{"formula": "the aqueous cleavage of the Si-H bond of SiH(SiH3)2-H (a cluster model of silicon) by water", "case": "3 further explicit waters, in pure water, associative path", "xc": "DLPNO-CCSD(T)/CBS//B3LYP-D4 plus ωB97M-V/SMD solvation", "remark": "this method missed its lab check", "Gibbs free energy of the reactant complex relative to the separated reactants at 25 °C [kJ mol⁻¹]": 24.8, "Gibbs free energy of the intermediate (adduct) relative to the separated reactants at 25 °C [kJ mol⁻¹]": 139.5, "TS2 free energy referenced to the infinitely separated reactants (Si–H bond rupture and 2-fold H transfer, 25 °C) [kJ mol⁻¹]": 145.0, "free energy of the product complex with respect to the isolated reactants at 25 °C [kJ mol⁻¹]": -21.0}